Computed values

Compound & Case & Theory & Remark & Magnetic moment per dopant [μB] & Magnetic moment on W [μB] & Magnetic moment on W's neighbors [μB] \\
\hline
rutile GeO2 (P42/mnm) with W on 2.08% of the Ge sites (7.5×10²⁰ cm⁻³) & periodic array of neutral dopants, at the undoped r2SCAN lattice, site symmetry mmm, no spin-orbit coupling & LAK on r²SCAN geometries & not checked against measurements; another form is close in energy, and other methods may prefer it & 1.98 & 1.53 & 0.04 \\